Task: estimate the r²SCAN+rVV10 with HSE06 band edges result for Pm-3m CsAu(100) on C2/m Ga2O3(100).
Answer: valence band offset Ev(CsAu) − Ev(Ga2O3) 2.82 eV and conduction band offset Ec(CsAu) − Ec(Ga2O3) -0.283 eV

Q: What does r²SCAN with hybrid band edges give for the Si0.9Al0.1N1.3/GaN interface (remark: a learned potential made the glass)?
A: The valence-edge offset (barrier for holes) is 0.0910 eV.

Q: What does r²SCAN+rVV10 give for PdCu3(110) (Pm-3m)/SiC(110) (F-43m)?
A: The closest atomic contact across the interface is 2.05 Å and the potential step due to the interface dipole is -0.756 eV.

Q: What does a dielectric-dependent hybrid with spin–orbit coupling give for a β-Al0.25In0.5Ga1.25O3/β-AlIn0.25Ga0.75O3 heterostructure, (010) orientation, at the in-plane lattice constant of β-Ga2O3 (remark: this method failed a lab check: barrier for holes)?
A: The valence band offset Ev(β-Al0.25In0.5Ga1.25O3) − Ev(β-AlIn0.25Ga0.75O3) is 0.189 eV.

Task: estimate the r²SCAN+rVV10 with HSE06 band edges result for the TiN(001)/InTaO4(010) interface.
Answer: n-SBH 1.27 eV

Q: What does r²SCAN+rVV10 with HSE06 band edges give for InP(100) (F-43m) covered by NdS2(100) (P21/c) (remark: 4f levels left out)?
A: The valence band offset Ev(NdS2) − Ev(InP) is -0.771 eV and the conduction band offset Ec(NdS2) − Ec(InP) is -1.14 eV.

Q: What does r²SCAN+rVV10 give for P63/mmc C(0001) on P3121 BiPO4(10-10)?
A: The closest atomic contact across the interface is 2.75 Å.

Q: What does HSE06 with r²SCAN's spin-orbit shift give for MoTe2/WSeS bilayer?
A: The theoretical Eg(WSeS) is 1.90 eV and the theoretical Eg(MoTe2) is 1.37 eV.

Q: What does HSE06 with spin–orbit coupling give for an AlSb/AlAsSb (93.75% Sb) heterostructure, (001) orientation, at the in-plane lattice constant of GaSb?
A: The conduction band offset Ec(AlAs0.0625Sb0.9375) − Ec(AlSb) is 0.00246 eV, the valence band offset Ev(AlSb) − Ev(AlAs0.0625Sb0.9375) is 0.0430 eV, the theoretical Eg(AlSb) is 1.46 eV and the theoretical Eg(AlAs0.0625Sb0.9375) is 1.50 eV.

Q: What does HSE06 with r²SCAN's spin-orbit shift give for Sb2Te3/In2Se3-tet bilayer?
A: The theoretical Eg(In2Se3-tet) is 1.50 eV and the theoretical Eg(Sb2Te3) is 0.718 eV.

Task: estimate the r²SCAN+rVV10 result for HfIr3(100) (Pm-3m)/Fe(100) (Im-3m).
Answer: ideal work of separation (W_sep) 6.60 J/m2, closest atomic contact across the interface 2.55 Å and contact potential difference Φ(HfIr3) − Φ(Fe) 1.36 eV

Task: estimate the r²SCAN+rVV10 with HSE06 band edges result for BaSnO3(100) (Pm-3m) covered by KLuS2(10-14) (R-3m).
Answer: valence band offset Ev(KLuS2) − Ev(BaSnO3) 2.05 eV and conduction band offset Ec(KLuS2) − Ec(BaSnO3) 2.75 eV

Task: estimate the r2SCAN result for K2Cd3F8 [R-3m, rhombohedral].
Answer: magnetic moment per atom 0.00 μ_B/atom

Q: What does r²SCAN+rVV10 give for As2Se3(010) (P21/c)/BaHfN2(001) (P4/nmm)?
A: The ideal work of separation (W_sep) is 0.624 J/m2, the closest atomic contact across the interface is 3.14 Å and the potential step due to the interface dipole is 2.08 eV.

Task: estimate the r²SCAN+rVV10 result for Pt(100) (Fm-3m)/PdSe(001) (P42/mbc) (remark: this method failed a lab check: work of separation).
Answer: ideal work of separation (W_sep) 2.47 J/m2

Q: What does r²SCAN+rVV10 with HSE06 band edges give for YSi2(001) (I41/amd)/HfO2(001) (P42/nmc) (remark: this method failed a lab check: a barrier's change between two metals on one substrate)?
A: The n-SBH is 1.44 eV and the p-SBH is 4.87 eV.

Task: estimate the r²SCAN+rVV10 result for HgI2(001) (P42/nmc)/HfO2(001) (P42/nmc).
Answer: ideal work of separation (W_sep) 0.198 J/m2, closest atomic contact across the interface 3.25 Å and potential step due to the interface dipole -0.204 eV

Q: What does r²SCAN+rVV10 give for NiAl(110) (Pm-3m)/AgAlS2(101) (I-42d) (remark: this method failed a lab check: work of separation)?
A: The ideal work of separation (W_sep) is 1.44 J/m2.

Q: What does r2SCAN give for TaNi2 [I4/mmm, tetragonal]?
A: The formation enthalpy is -0.32 eV per atom.

Task: estimate the r²SCAN+rVV10 result for Au(100) (Fm-3m)/SrCaSi(001) (Pnma), lattice match 4 (remark: this method failed a lab check: work of separation).
Answer: ideal work of separation (W_sep) 2.30 J/m2

Q: What does r²SCAN+rVV10 with HSE06 band edges give for W5Si3(100) (I4/mcm)/CaSe(100) (Fm-3m) (remark: this method failed a lab check: a barrier's change between two metals on one substrate)?
A: The n-SBH is 1.15 eV and the p-SBH is 1.70 eV.

Task: estimate the r²SCAN+rVV10 result for Hf(0001) (P63/mmc)/WO3(001) (P4/nmm) (remark: this method failed a lab check: work of separation).
Answer: ideal work of separation (W_sep) 3.32 J/m2

Q: What does r²SCAN+rVV10 give for GeTe(111) (Fm-3m)/GaAs(111)B (F-43m), lattice match 3?
A: The ideal work of separation (W_sep) is 0.947 J/m2, the closest atomic contact across the interface is 2.49 Å and the potential step due to the interface dipole is -0.252 eV.

Q: What does r²SCAN+rVV10 give for Ba2ZnSb2(110) (Ibam)/RbSmO2(10-14) (R-3m)?
A: The ideal work of separation (W_sep) is 0.504 J/m2, the closest atomic contact across the interface is 2.50 Å and the potential step due to the interface dipole is 0.656 eV.

Task: estimate the r²SCAN+rVV10 result for Fm-3m MnSe(100) on I4/mmm Ca2ZnN2(001).
Answer: ideal work of separation (W_sep) 0.972 J/m2, closest atomic contact across the interface 1.93 Å and potential step due to the interface dipole 1.55 eV

Q: What does r²SCAN+rVV10 give for Fm-3m ScS(100) on F-43m GaSb(110) (remark: this method failed a lab check: work of separation)?
A: The ideal work of separation (W_sep) is 0.739 J/m2.

Q: What does r²SCAN+rVV10 give for Fm-3m Rh(111) on P63/mmc BaAgP(0001) (remark: this method failed a lab check: work of separation)?
A: The ideal work of separation (W_sep) is 1.14 J/m2.

Q: What does HSE06 with spin–orbit coupling give for AlAs0.375P0.625/In0.0625Ga0.9375As on GaAs(001)?
A: The conduction band offset Ec(In0.0625Ga0.9375As) − Ec(AlAs0.375P0.625) is 0.0955 eV, the valence band offset Ev(AlAs0.375P0.625) − Ev(In0.0625Ga0.9375As) is -0.799 eV, the theoretical Eg(AlAs0.375P0.625) is 1.90 eV and the theoretical Eg(In0.0625Ga0.9375As) is 1.19 eV.

Task: estimate the r²SCAN+rVV10 result for Hf(0001) (P63/mmc)/GaSe(0001) (P-6m2).
Answer: closest atomic contact across the interface 2.57 Å and potential step due to the interface dipole -0.497 eV

Q: What does r²SCAN+rVV10 give for Pt(100) (Fm-3m)/Fe4N(100) (Pm-3m), lattice match 2?
A: The ideal work of separation (W_sep) is 6.39 J/m2, the closest atomic contact across the interface is 2.61 Å and the contact potential difference Φ(Pt) − Φ(Fe4N) is 1.70 eV.

Task: estimate the r²SCAN+rVV10 with HSE06 band edges result for Ge(110) (Fd-3m) covered by SrSnO3(001) (Pnma), lattice match 2.
Answer: valence band offset Ev(SrSnO3) − Ev(Ge) -3.56 eV and conduction band offset Ec(SrSnO3) − Ec(Ge) -0.659 eV

Q: What does r²SCAN+rVV10 give for Fm-3m CoSi2(111) on Pnma TiSi(001)?
A: The ideal work of separation (W_sep) is 3.73 J/m2, the closest atomic contact across the interface is 2.30 Å and the contact potential difference Φ(CoSi2) − Φ(TiSi) is 1.23 eV.